DFT results

ScHf4NbSi4 in Pm, (102) surface | r2SCAN | surface energy 2.36 J/m²
hexagonal Fe3Al2Ge (iron aluminum germanide) in P63/mmc, no. 194, (10-10) facet | r2SCAN | surface energy 1.69 J/m²
ScNi2 in Fd-3m, (210) surface, no spin | r2SCAN | surface energy 2.12 J/m²
Si3Te2Se in P-3m1, (10-11) surface | r2SCAN+rVV10 | surface energy 0.37 J/m²
rhombohedral intermetallic Mn6Fe7(10-11) surface in R-3m, no. 166 | r2SCAN | surface energy 2.15 J/m²
BaPt3Si in P4mm, (001) surface | r2SCAN | surface energy 1.17 J/m²
tetragonal intermetallic VPt8(411) surface in I4/mmm, no. 139 | r2SCAN | surface energy 1.95 J/m²
tetragonal Pb3SnTe4 (lead tin telluride) in P4/mmm, no. 123, (310) facet | r2SCAN+rVV10 | surface energy 0.39 J/m²